Calculations on the Mg–Mg complex (Mg_Si–Mg_Si) in 4H-carborundum (4H polytype, charge 0, spin 2, on the hexagonal site of Si and the quasi-cubic site of Si, about C1 symmetry, nucleus: C with 3 Si at 1.84 to 1.85 Å and 1 Mg at 2.11 Å, 3.25 Å from the atom with the most spin) with r²SCAN on HSE06 geometries (remark: a state with opposed spins is lower; the ground state is unsure; in a test radical the isotropic part was over 25% off the all-electron value) yield an isotropic ¹³C hyperfine coupling a of 11.3 MHz and an axial ¹³C hyperfine coupling b (A∥ = a + 2b) of 5.52 MHz.
Calculations on substitutional Y (Y_C) in diamond (carbon) (charge +2, spin 3/2, about C3v symmetry, nucleus: C with 3 C at 1.48 to 1.51 Å and 1 Y at 2.00 Å, with the most spin, mean of 3 alike) with hybrid DFT (HSE06) (remark: the ground state is unsure) yield an isotropic ¹³C hyperfine coupling a of 40.0 MHz, an axial ¹³C hyperfine coupling b (A∥ = a + 2b) of 23.1 MHz, a net spin on the atom (in its Voronoi cell) of 0.570 electrons, a net s spin on the atom (in its PAW sphere) of 0.029 electrons and a net p spin on the atom (in its PAW sphere) of 0.373 electrons.